Relaxed structures from a DFT study of interstitial N in Ga3AlAs4 (P-43m)

They can include metastable forms and reference structures, such as a clean host or a free molecule. Learned potentials proposed many of the starting structures, and made any amorphous part.

A periodic cell (Al12As48Ga36N, charge +1), relaxed in r2SCAN:
97
Lattice="5.6712 11.3425 5.6712 5.6712 5.6712 -11.3425 -5.6712 11.3425 -5.6712" pbc="T T T"
Al 0.14 16.804 -16.826
N 1.378 17.421 -15.6
As 1.372 15.55 -12.741
Al 0.008 17.04 -11.355
Ga 2.818 19.84 -11.39
Ga 2.854 8.487 -11.341
Ga 2.844 14.187 -11.335
As 4.156 10.063 -9.962
As -1.427 15.626 -9.951
As 4.252 15.64 -9.954
As 4.248 21.251 -9.962
As 1.384 12.799 -9.942
As 1.409 18.456 -9.94
Ga -0.005 8.5 -8.495
Ga -2.844 11.35 -8.504
Ga 2.773 11.43 -8.49
Ga -0.002 14.229 -8.531
Ga 5.665 14.233 -8.522
Ga 2.839 17.044 -8.523
Ga 5.675 19.85 -8.525
Ga 2.825 22.659 -8.531
Ga 8.5 22.681 -8.51
Ga 5.632 25.468 -8.493
Ga 5.451 8.763 -8.382
Ga 8.563 17.026 -8.447
As 4.233 7.095 -7.1
As 1.41 9.945 -7.096
As 7.1 10.026 -7.065
As -1.395 12.776 -7.105
As 4.243 12.812 -7.102
As 1.418 15.633 -7.107
As 7.089 15.615 -7.08
As 4.256 18.45 -7.093
As 1.413 21.276 -7.089
As 7.099 21.252 -7.09
As 4.238 24.048 -7.084
As 10.064 18.387 -6.938
Ga -2.599 14.428 -5.8
Ga 2.822 8.524 -5.674
Al 0.016 11.363 -5.673
Al 5.633 11.403 -5.662
Ga 2.831 14.216 -5.681
Ga 8.475 14.162 -5.676
Al 5.665 17.028 -5.676
Al 0.066 17.11 -5.709
Ga 2.859 19.885 -5.673
Al 5.681 22.669 -5.668
Ga 2.842 25.51 -5.68
As 1.41 7.09 -4.272
As -1.363 9.865 -4.32
As 4.245 9.948 -4.276
As 1.421 12.785 -4.269
As 4.26 15.603 -4.263
As 7.079 18.443 -4.258
As 1.462 18.462 -4.257
As 7.075 12.759 -4.247
As -4.244 13.519 -4.25
As 9.863 15.531 -4.22
As -1.308 15.748 -4.233
As 4.271 21.28 -4.233
Ga -2.934 11.112 -2.983
Ga 2.867 5.732 -2.867
Ga 5.671 8.544 -2.854
Ga 2.834 11.363 -2.851
Ga 0.007 19.847 -2.859
Ga 0.017 2.81 -2.791
Ga 0.024 8.504 -2.84
Ga -0.007 14.178 -2.849
Ga 5.667 14.185 -2.834
Ga 2.837 16.993 -2.845
Ga 8.479 17.013 -2.849
As -1.54 12.735 -1.564
As 1.412 4.34 -1.443
As -1.426 7.111 -1.437
As 4.261 7.141 -1.426
As 1.406 9.959 -1.436
As 4.253 12.766 -1.421
As 1.413 15.584 -1.416
As 7.093 15.589 -1.412
As 4.271 18.379 -1.423
As -1.408 18.454 -1.414
As 1.443 21.222 -1.443
Al -0.04 11.382 -0.062
Al -0.001 5.743 -0.001
Ga 2.835 8.562 -0.011
Al 5.677 11.358 -0.004
Ga 2.84 14.175 0.012
Al -0.002 17.008 -0.012
Al 5.675 16.979 0.015
Ga 2.854 19.796 -0.038
As 1.415 7.148 1.406
As 4.268 9.949 1.421
As 1.427 12.749 1.421
As 7.093 12.768 1.422
As 1.411 18.422 1.41
As 4.263 15.575 1.453
Ga 2.837 5.751 2.818

A periodic cell (Al12As48Ga36N, atomic moments summing to 0.6 μB), relaxed in r2SCAN with forces of up to 0.10 eV/Å left:
97
Lattice="5.6712 11.3425 5.6712 5.6712 5.6712 -11.3425 -5.6712 11.3425 -5.6712" pbc="T T T"
N 1.398 17.356 -15.595
As 1.374 15.527 -12.714
Al 0.007 17.028 -11.351
Ga 2.818 19.843 -11.388
Ga 2.883 8.492 -11.328
Al 0.018 11.322 -11.339
Ga 2.837 14.17 -11.32
As 4.25 21.25 -9.951
As 4.188 10.044 -9.926
As 1.384 12.787 -9.927
As -1.426 15.625 -9.941
As 4.248 15.632 -9.945
As 1.406 18.453 -9.936
Ga 2.78 11.416 -8.494
Ga -0.014 14.213 -8.52
Ga 5.664 14.223 -8.516
Ga 2.833 17.038 -8.518
Ga 5.685 19.852 -8.516
Ga 2.826 22.664 -8.525
Ga 5.633 25.472 -8.486
Ga 5.521 8.757 -8.358
As 4.25 7.105 -7.093
As 1.402 9.952 -7.098
As -1.416 12.775 -7.095
As 4.24 12.806 -7.093
As 1.406 15.628 -7.102
As 7.09 15.614 -7.082
As 4.259 18.444 -7.091
As 7.117 21.25 -7.083
As 1.413 21.277 -7.088
As 4.241 24.047 -7.078
As 7.084 10.048 -7.016
Ga -2.683 14.423 -5.824
Al 0.005 5.649 -5.654
Ga 2.825 8.539 -5.688
Al -0.004 11.357 -5.666
Ga 2.825 14.213 -5.677
Ga 8.479 14.166 -5.67
Al 5.672 17.028 -5.67
Al 0.041 17.095 -5.704
Ga 2.856 19.877 -5.674
Ga 2.845 25.511 -5.674
Al 5.639 11.423 -5.631
Al -5.492 11.14 -5.491
As 1.416 7.115 -4.29
As -1.372 9.859 -4.301
As 4.241 9.954 -4.267
As 1.408 12.784 -4.266
As -4.266 13.488 -4.268
As 4.256 15.606 -4.258
As -1.345 15.718 -4.26
As 7.094 18.44 -4.254
As 1.449 18.453 -4.269
As 7.073 12.783 -4.224
As 9.882 15.536 -4.231
As 4.272 21.275 -4.242
Ga -2.973 11.095 -2.973
Ga 2.848 5.745 -2.892
Ga -0.045 14.171 -2.854
Ga 0.004 19.84 -2.865
Ga 0.017 2.821 -2.788
Ga 0.022 8.5 -2.838
Ga 5.667 8.54 -2.848
Ga 2.825 11.365 -2.842
Ga 5.67 14.206 -2.814
Ga 2.82 16.992 -2.845
Ga 8.508 17.015 -2.846
Ga 5.669 19.84 -2.826
Ga 2.828 22.686 -2.837
As -1.562 12.715 -1.561
As 1.418 4.372 -1.481
As 1.443 21.209 -1.46
As -1.422 7.104 -1.424
As 4.25 7.135 -1.432
As 1.397 9.96 -1.426
As 4.249 12.773 -1.415
As 1.392 15.578 -1.423
As 7.103 15.605 -1.401
As -1.412 18.449 -1.415
As 4.266 18.375 -1.43
Al -0.057 11.39 -0.058
Al 0.004 5.727 0.003
Ga 2.829 8.554 -0.009
Al 5.674 11.359 -0.002
Ga 2.827 14.181 0.012
Al -0.005 17.011 -0.006
Ga 2.858 19.8 -0.039
As 1.419 7.137 1.416
As 4.262 9.945 1.418
As 1.425 12.741 1.424
As 7.09 12.769 1.422
As 4.261 15.576 1.445
As 1.411 18.425 1.411
Ga 2.834 5.722 2.832
Ga 2.834 17.015 2.832
Ga 2.901 11.364 2.901
As 4.402 12.707 4.402

A periodic cell (Al12As48Ga36N, charge +2, atomic moments summing to 0.6 μB), relaxed in r2SCAN with forces of up to 0.10 eV/Å left:
97
Lattice="5.6712 11.3425 5.6712 5.6712 5.6712 -11.3425 -5.6712 11.3425 -5.6712" pbc="T T T"
As 1.436 18.434 -15.57
As 1.502 15.461 -12.816
As 4.241 18.462 -12.769
Ga 2.981 20.143 -11.551
Ga 2.866 8.504 -11.352
Ga 2.892 14.076 -11.355
Al 5.694 11.275 -11.306
Al 5.654 17.048 -11.33
Al 0.223 16.573 -11.12
As 0.969 19.149 -10.377
As 4.263 15.564 -9.975
N 1.386 17.442 -9.958
As 4.272 9.862 -9.86
As 1.425 12.725 -9.914
As 4.289 21.335 -9.91
As -1.473 15.46 -9.844
Ga 2.71 16.877 -8.641
Ga -0.007 8.509 -8.475
Ga 2.85 11.324 -8.494
Ga 5.673 14.2 -8.519
Ga 5.655 19.83 -8.511
Ga 2.827 22.726 -8.517
Ga 8.508 22.664 -8.499
Ga 5.677 25.46 -8.511
Ga 5.794 8.545 -8.434
Ga -0.01 14.084 -8.446
As 7.134 10.158 -7.184
As 4.115 18.411 -7.225
As 1.487 9.866 -7.068
As 4.238 12.799 -7.106
As 1.382 15.565 -7.079
As 7.079 15.629 -7.108
As 7.081 21.243 -7.085
As 1.429 21.335 -7.059
As 4.267 24.074 -7.081
As -1.403 12.677 -7.042
As 4.868 7.292 -6.474
Al 5.575 17.027 -5.772
Al -0.011 5.716 -5.653
Ga -2.824 8.52 -5.66
Al 5.67 11.455 -5.676
Ga -2.8 14.158 -5.658
Ga 2.83 14.197 -5.665
Ga 8.496 14.206 -5.703
Al 0.02 17.046 -5.691
Ga 2.829 19.837 -5.691
Al 5.685 22.657 -5.659
Ga 2.837 25.453 -5.665
Al 0.036 11.274 -5.648
Ga 2.908 8.544 -5.544
As 1.367 12.808 -4.275
As -1.413 15.648 -4.282
As 4.241 15.632 -4.265
As 9.982 15.594 -4.269
As 1.416 18.452 -4.258
As 7.021 18.455 -4.318
As 4.258 21.244 -4.261
As 1.445 7.085 -4.235
As -1.394 9.895 -4.223
As 4.163 10.159 -4.211
As 7.097 12.817 -4.243
Ga 8.221 16.741 -3.119
Ga -0.019 14.232 -2.854
Ga 0.012 2.85 -2.828
Ga 2.839 5.658 -2.82
Ga 0.015 8.484 -2.801
Ga -2.822 11.331 -2.837
Ga 2.746 11.501 -2.768
Ga 5.641 14.209 -2.843
Ga 2.819 17.03 -2.838
Ga 0.023 19.896 -2.847
Ga 2.848 22.66 -2.83
Ga 5.462 8.794 -2.694
As 1.447 4.225 -1.394
As -1.371 7.003 -1.408
As 4.246 7.116 -1.427
As 1.393 9.978 -1.419
As 4.252 12.82 -1.381
As 1.406 15.614 -1.418
As 7.077 15.592 -1.358
As 4.242 18.434 -1.415
As -1.382 18.495 -1.423
As 1.424 21.279 -1.4
Al 0.022 0.046 -0.012
Ga 2.816 8.559 -0.021
Al 5.653 11.384 0.026
Ga 2.83 14.228 0.019
Al 0.024 17.058 -0.02
As 1.397 7.137 1.37
As 4.25 9.941 1.406
As 7.087 12.747 1.445
As 1.416 12.783 1.408
As 4.271 15.612 1.424
As 1.443 18.422 1.412
Ga 2.906 5.828 2.743
Ga 2.834 11.36 2.817
As 4.26 12.762 4.24

A periodic cell (Al12As48Ga36N, charge +1), relaxed in r2SCAN:
97
Lattice="5.6712 11.3425 5.6712 5.6712 5.6712 -11.3425 -5.6712 11.3425 -5.6712" pbc="T T T"
As 1.423 18.441 -15.571
Ga 2.83 17.008 -14.167
As 1.481 15.458 -12.823
As 4.215 18.461 -12.751
Ga 2.902 20.11 -11.52
Ga 2.896 14.091 -11.364
Ga 2.866 8.506 -11.346
Al 0.014 11.32 -11.327
Al 5.695 11.272 -11.308
Al 5.644 17.041 -11.335
Al 0.25 16.571 -11.09
As 1.002 19.116 -10.337
As 4.271 15.562 -9.966
As 4.272 9.87 -9.858
As 1.429 12.736 -9.916
As -1.48 15.458 -9.855
N 1.393 17.387 -9.941
As 7.076 18.451 -9.932
As 4.269 21.331 -9.921
Ga 2.685 16.865 -8.653
Ga -0.008 8.503 -8.476
Ga 2.846 11.326 -8.489
Ga 5.675 14.186 -8.535
Ga 8.494 17.025 -8.518
Ga 5.643 19.839 -8.514
Ga 2.819 22.715 -8.516
Ga 8.503 22.67 -8.502
Ga 5.68 25.444 -8.514
Ga 5.791 8.551 -8.413
Ga -0.019 14.086 -8.445
As 7.138 10.175 -7.196
As 4.11 18.403 -7.238
As 1.477 9.866 -7.067
As 4.239 12.803 -7.107
As 1.377 15.559 -7.07
As 7.064 15.62 -7.108
As 1.42 21.326 -7.063
As 7.082 21.251 -7.084
As 4.261 24.073 -7.082
As -1.411 12.678 -7.037
As 4.885 7.294 -6.456
Al 5.568 17.025 -5.77
Al -0.008 5.711 -5.652
Ga -2.828 8.521 -5.656
Al 5.66 11.438 -5.68
Ga -2.815 14.161 -5.659
Ga 2.808 14.179 -5.668
Ga 8.495 14.199 -5.707
Al 0.007 17.038 -5.696
Ga 2.83 19.831 -5.697
Ga 2.831 25.442 -5.655
Al 0.032 11.275 -5.643
Ga 2.926 8.55 -5.547
As 1.345 12.816 -4.263
As 7.088 12.815 -4.253
As -1.423 15.645 -4.283
As 4.23 15.618 -4.276
As 9.976 15.587 -4.266
As 1.405 18.454 -4.264
As 7.021 18.451 -4.321
As 4.258 21.246 -4.262
As 1.442 7.095 -4.245
As -1.412 9.912 -4.221
As 4.146 10.174 -4.201
Ga 8.228 16.747 -3.108
Ga 0.013 2.847 -2.826
Ga 2.847 5.666 -2.834
Ga 0.007 8.488 -2.813
Ga 5.495 8.769 -2.766
Ga 2.728 11.498 -2.777
Ga -0.05 14.216 -2.841
Ga 5.633 14.199 -2.844
Ga 2.82 17.029 -2.847
Ga 0.02 19.898 -2.842
Ga 2.845 22.666 -2.837
As 4.265 7.12 -1.452
As 1.448 4.239 -1.41
As -1.369 7.005 -1.408
As 1.385 9.973 -1.423
As 4.233 12.821 -1.379
As 1.405 15.61 -1.44
As 7.076 15.582 -1.361
As 4.239 18.433 -1.411
As -1.386 18.487 -1.434
As 1.427 21.29 -1.401
Al 0.016 0.043 -0.005
Ga 2.828 8.548 -0.05
Al 5.64 11.363 0.015
Ga 2.818 14.228 0.023
Al 0.012 17.034 -0.027
As 1.401 7.148 1.34
As 4.233 9.936 1.41
As 7.063 12.737 1.433
As 4.267 15.614 1.427
As 1.429 18.413 1.392
Ga 2.887 5.83 2.725
As 4.256 12.762 4.242

A periodic cell (Al6As24Ga18N, charge +1), relaxed in r2SCAN with forces of up to 0.25 eV/Å left:
49
Lattice="-5.6712 -5.6712 5.6712 -5.6712 5.6712 5.6712 -5.6712 0 -11.3425" pbc="T T T"
As -7.168 1.426 -7.042
Al -5.694 0.025 -5.67
Ga -8.679 2.779 -5.689
Ga -8.675 -2.761 -5.568
Al -11.396 0.012 -5.606
As -7.075 -1.427 -4.282
As -10.077 -4.213 -4.182
As -9.989 1.375 -4.161
As -12.798 4.177 -4.129
Ga -8.419 0.025 -2.871
Ga -11.468 -2.788 -2.771
Ga -2.859 0.025 -2.84
Ga -11.418 2.687 -2.645
As -9.747 -1.521 -1.5
As -7.037 1.545 -1.529
As -4.269 -1.4 -1.431
As -9.982 4.233 -1.374
As -13.107 1.281 -1.229
Al -5.662 0.067 -0.057
Ga -8.383 -2.892 -0.012
Al -10.671 -0.009 0.047
Ga -8.397 2.939 -0.041
Al -0.079 -0.035 0.072
N -12.447 0.084 0.065
As -13.063 -1.245 1.255
As -9.912 -4.217 1.369
As -7.053 -1.384 1.388
As -4.28 1.431 1.424
As -7.051 4.327 1.414
As -9.678 1.546 1.505
Ga -11.317 -2.664 2.655
Ga -11.337 2.83 2.805
Ga -5.738 2.822 2.826
Ga -5.7 -2.83 2.852
Ga -8.399 0.001 2.895
Ga -2.888 -0.002 2.86
Ga -14.332 0.058 2.89
As -9.909 -1.387 4.214
As -12.718 1.367 4.2
As -7.12 -4.262 4.281
As -4.335 -1.378 4.286
As -7.084 1.447 4.321
As -4.386 4.228 4.268
Al -11.305 0.016 5.647
Ga -8.546 -2.841 5.664
Ga -8.536 2.866 5.695
As -7.171 -1.397 7.113
As -9.965 1.453 7.083
Ga -8.67 -0.06 8.485

A periodic cell (Al6As24Ga18N, charge +2, atomic moments summing to 0.6 μB), relaxed in r2SCAN with forces of up to 0.38 eV/Å left:
49
Lattice="-5.6712 -5.6712 5.6712 -5.6712 5.6712 5.6712 -5.6712 0 -11.3425" pbc="T T T"
Al -5.681 -0.021 -11.298
Ga -8.477 -0.038 -8.531
As -9.861 -1.443 -7.083
As -7.02 1.383 -7.113
Ga -8.749 2.489 -5.875
Ga -8.442 -2.856 -5.669
Al -5.633 0.007 -5.633
As -9.981 -4.169 -4.261
As -7.027 -1.444 -4.255
As -12.769 -1.426 -4.242
As -9.989 1.287 -4.187
As -12.721 4.193 -4.214
Ga -11.341 -2.74 -2.798
Ga -14.123 -0.001 -2.8
Ga -8.393 0.017 -2.835
Ga -2.743 -0.024 -2.829
Ga -11.365 2.75 -2.762
As -6.943 1.543 -1.578
As -15.591 -1.404 -1.407
As -9.791 -1.432 -1.429
As -4.169 -1.421 -1.427
As -9.919 4.2 -1.385
As -12.683 1.269 -1.263
Al -5.596 0.05 -0.087
Ga -8.357 -2.837 -0.03
Ga -8.364 2.834 -0.049
Al -11.107 -0.124 0.165
As -9.764 -4.294 1.344
As -13.564 -1.458 1.42
N -11.796 -1.376 1.382
As -6.984 -1.383 1.37
As -4.195 1.407 1.402
As -9.763 1.457 1.412
As -7.001 4.262 1.395
Ga -11.048 -2.729 2.671
Ga -5.599 -2.83 2.806
Ga -8.374 0.021 2.815
Ga -5.637 2.797 2.799
Ga -11.219 2.852 2.791
Ga -14.385 0.283 3.054
As -7.015 -4.258 4.24
As -9.78 -1.387 4.239
As -12.609 1.417 4.225
As -7.007 1.419 4.266
Ga -8.446 -2.878 5.66
Al -5.675 -0.086 5.651
Al -11.236 -0.031 5.661
Ga -8.456 2.811 5.672
As -9.858 1.398 7.099

A periodic cell (Al6As24Ga18N, charge +2, atomic moments summing to 0.6 μB), relaxed in r2SCAN with forces of up to 0.22 eV/Å left:
49
Lattice="-5.6712 -5.6712 5.6712 -5.6712 5.6712 5.6712 -5.6712 0 -11.3425" pbc="T T T"
N -5.714 -0.043 -10.295
As -6.967 -1.304 -9.666
Ga -8.609 0.046 -8.362
As -7.194 1.409 -6.952
Ga -8.696 -3.025 -5.629
Al -5.799 -0.092 -5.609
Ga -8.587 2.856 -5.553
As -4.368 1.392 -4.29
As -7.235 -1.557 -4.221
As -10.001 1.397 -4.205
As -10.152 -4.463 -3.939
Ga -2.923 -0.044 -2.97
Ga -8.563 -0.046 -2.821
Ga -5.701 2.811 -2.808
Ga -11.502 -2.81 -2.668
Ga -11.313 2.743 -2.655
As -4.254 -1.429 -1.469
As -7.113 -4.254 -1.361
As -9.983 -1.427 -1.379
As -12.834 1.335 -1.365
As -7.126 1.379 -1.439
As -9.96 4.187 -1.271
Al -5.694 -0.044 -0.067
Ga -8.573 -2.861 0.021
Al -11.379 -0.03 0.067
Ga -8.485 2.759 0.051
As -7.144 -1.388 1.362
As -4.243 1.314 1.358
As -9.942 1.382 1.45
As -7.062 4.246 1.381
As -12.814 -1.417 1.485
Ga -5.678 -2.78 2.698
Ga -5.682 2.745 2.716
Ga -11.376 2.779 2.846
Ga -8.525 -0.019 2.862
Ga -14.166 -0.123 3.034
As -7.217 -4.166 4.001
As -7.055 1.411 4.235
As -4.316 -1.497 4.276
As -9.93 -1.449 4.264
Ga -8.379 2.955 5.605
Ga -8.522 -2.885 5.661
Al -11.298 0.016 5.662
Al -5.686 -0.016 5.671
As -7.071 -1.488 7.044
As -9.834 1.502 7.026
Ga -8.457 0.007 8.39
As -9.807 -1.561 9.714
Al -11.352 -0.024 10.588

A periodic cell (Al6As24Ga18N, charge +2, net moment 1 μB), relaxed in HSE06 with forces of up to 0.30 eV/Å left:
49
Lattice="-5.6712 -5.6712 5.6712 -5.6712 5.6712 5.6712 -5.6712 0 -11.3425" pbc="T T T"
As -9.852 -1.587 -7.133
As -7.138 1.355 -6.996
Ga -8.34 3.101 -5.842
Ga -8.436 -2.946 -5.673
Al -11.323 -5.636 -5.646
Al -5.684 -0.036 -5.59
Al -11.131 -0.494 -5.435
As -10.396 2.087 -4.711
N -9.966 0.383 -4.274
As -9.906 -4.267 -4.222
As -12.828 -1.606 -4.171
As -7.057 -1.527 -4.237
As -4.249 1.374 -4.224
Ga -8.634 -0.184 -2.95
Ga -11.368 -2.955 -2.752
Ga -2.84 -0.059 -2.832
Ga -5.708 2.747 -2.835
Ga -11.515 3.109 -2.656
As -7.209 1.316 -1.53
As -9.942 -1.514 -1.383
As -4.199 -1.477 -1.386
As -12.669 1.371 -1.443
As -9.874 4.282 -1.338
Al -5.712 -0.031 -0.073
Ga -8.504 -2.91 0.016
Al -11.274 -0.021 0.004
Ga -8.453 2.773 -0.006
As -7.022 -1.49 1.4
As -9.903 1.424 1.447
As -4.348 1.388 1.41
As -12.707 -1.376 1.462
As -1.494 -1.237 1.486
As -7.076 4.168 1.477
Ga -8.775 -0.369 2.589
Ga -5.659 -2.944 2.838
Ga -14.174 0.001 2.857
Ga -2.955 0.069 2.906
Ga -11.331 2.785 2.921
Ga -5.574 2.857 2.915
As -7.094 -4.318 4.247
As -9.981 -1.521 4.324
As -12.746 1.354 4.296
As -6.48 1.581 4.873
Ga -8.521 -2.957 5.676
Al -11.354 -0.056 5.721
Ga -8.43 2.87 5.778
As -9.897 1.396 7.04
Ga -8.421 0.063 8.422
As -9.873 -1.247 9.85

A periodic cell (Al6As24Ga18N, charge +1), relaxed in HSE06 with forces of up to 0.40 eV/Å left:
49
Lattice="-5.6712 -5.6712 5.6712 -5.6712 5.6712 5.6712 -5.6712 0 -11.3425" pbc="T T T"
As -7.055 1.378 -7.115
Ga -8.229 -2.587 -5.796
Al -5.532 0.086 -5.677
Ga -8.492 2.797 -5.724
Al -11.223 5.471 -5.462
As -9.924 1.444 -4.258
As -9.897 -3.486 -4.23
As -6.955 -1.263 -4.238
Ga -5.67 -2.833 -2.843
Ga -8.489 0.063 -2.847
Ga -11.375 2.796 -2.812
Ga -5.623 2.8 -2.82
Ga -11.586 -2.564 -2.704
Ga -2.75 -0.002 -2.743
As -7.223 -4.278 -1.584
As -9.887 -1.351 -1.399
As -4.26 -1.423 -1.411
As -12.793 1.366 -1.413
As -7.067 1.421 -1.397
As -9.94 4.203 -1.403
Ga -8.473 -2.837 -0.022
Al -11.341 0.017 0.028
Al -5.656 -0.008 0.01
Ga -8.489 2.83 0.016
As -12.688 -1.519 1.358
As -7.082 -1.415 1.42
N -15.651 0.423 1.427
As -9.924 1.427 1.416
As -4.255 1.419 1.423
As -7.09 4.269 1.416
As -9.812 -4.234 1.465
Ga -14.264 -0.237 2.665
Ga -8.523 -0.014 2.825
Ga -2.833 -0.007 2.803
Ga -5.695 2.823 2.816
Ga -5.713 -2.847 2.877
As -7.113 1.414 4.234
As -4.274 4.206 4.24
As -9.927 -1.418 4.258
As -4.287 -1.38 4.269
As -6.956 -4.297 4.426
Al -11.438 0.006 5.581
Ga -8.502 -2.844 5.674
Al -5.693 0.057 5.684
Ga -8.563 2.787 5.659
As -10.054 1.434 7.045
As -7.214 -1.273 7.072
As -7.163 4.151 7.116
Ga -8.667 0.064 8.507

A periodic cell (Al6As24Ga18N, net moment 1 μB), relaxed in HSE06 with forces of up to 0.25 eV/Å left:
49
Lattice="-5.6712 -5.6712 5.6712 -5.6712 5.6712 5.6712 -5.6712 0 -11.3425" pbc="T T T"
As -7.039 1.393 -7.122
Ga -8.348 -2.577 -5.826
Al -5.566 0.065 -5.659
Ga -8.476 2.794 -5.72
Al -11.165 5.467 -5.482
As -7.014 -1.288 -4.254
As -9.93 1.447 -4.256
As -9.915 -3.525 -4.246
Ga -5.713 -2.821 -2.832
Ga -8.507 0.052 -2.833
Ga -11.391 2.797 -2.805
Ga -5.623 2.797 -2.816
Ga -11.496 -2.572 -2.683
Ga -2.742 0.009 -2.746
As -7.244 -4.297 -1.574
As -4.262 -1.419 -1.42
As -12.817 1.391 -1.398
As -7.074 1.421 -1.391
As -9.957 4.172 -1.359
As -9.915 -1.301 -1.337
Ga -8.49 -2.831 -0.026
Al -5.657 -0.01 0.006
Ga -8.504 2.809 0.045
Al -11.368 0.052 0.068
As -12.697 -1.515 1.388
As -7.083 -1.419 1.418
N -15.618 0.344 1.428
As -4.239 1.442 1.367
As -7.088 4.264 1.416
As -9.822 -4.246 1.463
As -9.941 1.435 1.467
Ga -14.311 -0.261 2.698
Ga -8.524 -0.02 2.834
Ga -2.814 0.037 2.752
Ga -5.678 2.811 2.795
Ga -5.691 -2.833 2.874
As -4.262 -1.305 4.183
As -7.107 1.419 4.231
As -4.253 4.184 4.211
As -9.924 -1.417 4.268
As -6.929 -4.307 4.416
Al -11.441 0.016 5.585
Ga -8.46 -2.825 5.663
Al -5.678 0.049 5.667
Ga -8.558 2.796 5.657
As -10.041 1.427 7.045
As -7.164 -1.289 7.09
As -7.141 4.167 7.089
Ga -8.633 0.053 8.492

A periodic cell (Al6As24Ga18N, charge -1), relaxed in HSE06 with forces of up to 0.28 eV/Å left:
49
Lattice="-5.6712 -5.6712 5.6712 -5.6712 5.6712 5.6712 -5.6712 0 -11.3425" pbc="T T T"
As -7.019 1.431 -7.129
Ga -8.407 -2.622 -5.699
Al -11.329 0.039 -5.664
Al -5.592 0.046 -5.683
Ga -8.454 2.816 -5.703
Al -11.12 5.528 -5.431
As -10.24 -3.638 -4.567
As -7.005 -1.294 -4.23
As -9.913 1.452 -4.244
Ga -5.696 -2.821 -2.812
Ga -8.493 0.048 -2.817
Ga -2.773 0.016 -2.792
Ga -11.374 2.811 -2.785
Ga -5.591 2.79 -2.811
Ga -11.371 -2.61 -2.739
As -7.199 -4.292 -1.519
As -4.25 -1.414 -1.415
As -12.811 1.423 -1.364
As -7.055 1.42 -1.381
As -9.895 -1.304 -1.322
As -9.923 4.159 -1.329
Ga -8.479 -2.825 0
Al -5.644 -0.01 0.023
Al -11.366 0.043 0.073
Ga -8.49 2.792 0.072
As -9.842 -4.268 1.431
As -12.67 -1.514 1.427
As -7.066 -1.423 1.445
As -4.224 1.451 1.379
As -7.072 4.256 1.422
N -15.547 0.257 1.515
As -9.932 1.419 1.489
Ga -14.252 -0.228 2.766
Ga -2.801 0.05 2.778
Ga -5.652 2.826 2.821
Ga -5.688 -2.845 2.922
Ga -8.506 -0.02 2.86
As -4.228 -1.309 4.204
As -4.243 4.215 4.24
As -9.894 -1.433 4.29
As -7.088 1.426 4.252
As -6.978 -4.374 4.365
Al -11.397 0.013 5.618
Ga -8.408 -2.841 5.67
Ga -8.534 2.818 5.678
As -7.136 -1.291 7.117
As -10.011 1.444 7.075
As -7.116 4.194 7.106
Ga -8.594 0.06 8.516

A periodic cell (Al6As24Ga18N, charge -3), relaxed in HSE06 with forces of up to 0.24 eV/Å left:
49
Lattice="-5.6712 -5.6712 5.6712 -5.6712 5.6712 5.6712 -5.6712 0 -11.3425" pbc="T T T"
As -7.09 1.394 -7.127
As -9.827 -1.507 -7.004
Al -11.293 -0.051 -5.703
Al -5.639 -0.017 -5.72
Ga -8.518 2.737 -5.679
Ga -8.209 -3.134 -5.399
As -10.105 -4.232 -4.25
As -4.235 1.39 -4.266
As -7.105 -1.244 -4.237
As -9.96 1.397 -4.245
Ga -11.307 2.905 -2.852
Ga -11.358 -2.761 -2.779
Ga -8.566 0.007 -2.76
Ga -2.879 -0.05 -2.808
Ga -5.668 2.739 -2.828
As -12.754 1.414 -1.618
As -4.353 -1.502 -1.508
As -9.837 4.34 -1.501
As -15.572 -1.402 -1.4
As -7.077 1.397 -1.365
As -10.059 -1.288 -1.285
As -7.108 -4.23 -1.249
Ga -8.57 -2.76 0.018
Al -5.622 -0.044 -0.016
Al -0.061 0.013 -0.022
Ga -8.492 2.898 -0.035
Al -11.626 0.29 0.291
As -12.757 -1.615 1.41
As -7.053 -1.427 1.431
As -1.441 -1.409 1.391
N -12.712 1.37 1.371
As -9.719 1.412 1.421
As -4.256 1.417 1.419
As -7.065 4.257 1.446
Ga -13.895 0.273 2.539
Ga -11.612 2.54 2.536
Ga -5.621 -2.792 2.868
Ga -8.415 0.004 2.86
Ga -2.881 -0.044 2.854
Ga -5.658 2.836 2.863
As -7.102 -4.247 4.198
As -9.941 -1.406 4.228
As -7.059 1.426 4.315
Ga -8.523 -2.848 5.639
Ga -8.549 2.89 5.629
Al -11.343 0.006 5.709
As -7.101 -1.432 7.04
As -9.932 1.439 7.068
Ga -8.516 0 8.422

A periodic cell (Al6As24Ga18N, charge +3), relaxed in HSE06 with forces of up to 0.44 eV/Å left:
49
Lattice="-5.6712 -5.6712 5.6712 -5.6712 5.6712 5.6712 -5.6712 0 -11.3425" pbc="T T T"
As -9.864 -1.588 -7.112
As -7.095 1.33 -7.011
Ga -8.185 3.156 -5.908
Ga -8.45 -2.936 -5.654
Al -11.322 -5.642 -5.644
Al -5.662 -0.038 -5.562
Al -11.142 -0.445 -5.442
As -10.483 2.185 -4.792
N -10.005 0.539 -4.31
As -9.903 -4.282 -4.223
As -12.807 -1.611 -4.179
As -7.083 -1.5 -4.235
As -4.222 1.375 -4.221
Ga -8.672 -0.11 -2.99
Ga -14.071 0.026 -2.904
Ga -11.34 -2.946 -2.766
Ga -2.833 -0.079 -2.825
Ga -5.679 2.727 -2.816
Ga -11.579 3.171 -2.513
As -7.21 1.316 -1.536
As -9.933 -1.486 -1.41
As -4.218 -1.484 -1.388
As -12.684 1.35 -1.412
As -9.841 4.285 -1.32
Al -5.726 -0.044 -0.079
Ga -8.498 -2.895 0.001
Al -11.252 -0.022 0.015
Ga -8.441 2.748 0.007
As -7.027 -1.49 1.405
As -4.309 1.341 1.391
As -12.681 -1.378 1.495
As -1.487 -1.302 1.46
As -9.908 1.429 1.457
As -7.071 4.159 1.472
Ga -8.776 -0.364 2.593
Ga -5.674 -2.938 2.851
Ga -14.166 0.01 2.858
Ga -2.942 0.036 2.932
Ga -11.357 2.792 2.915
Ga -5.582 2.801 2.866
As -7.091 -4.332 4.249
As -9.966 -1.525 4.328
As -12.743 1.352 4.301
As -6.542 1.573 4.822
Ga -8.505 -2.959 5.672
Al -11.354 -0.073 5.716
Ga -8.493 2.824 5.772
As -9.92 1.354 7.085
As -9.902 -1.32 9.864
